DFT results

crystal; space group; system; functional; result
InSiTe3; P-31m, #162; applied [11-20]–[1-100] shear of +1.5%; HSE06+D3(BJ); "calculated lowest direct bandgap 1.250 eV; median optical transition energy 4.017 eV"
MgCd4Zn2Te7; Imm2; +1% uniaxial strain along [100]; r2SCAN; "a-axis lattice constant 4.569 Å; cell parameter along the b axis 4.526 Å; cell parameter along the c axis 44.90 Å; density 5.359 g/cc; mean nearest-neighbour (NN) spacing 2.761 Å; minimum distance from Zn to its nearest neighbors 2.684 Å"
Hf2TiRu; P4/mmm; +1.5% biaxial strain in the (001) plane; PBEsol; calculated energy gap 0.0 eV
AlAs3Ga4P2; Imm2, #44; biaxial ε∥ = -1.2%, (010) plane; r2SCAN; CBM effective mass 0.21 mₑ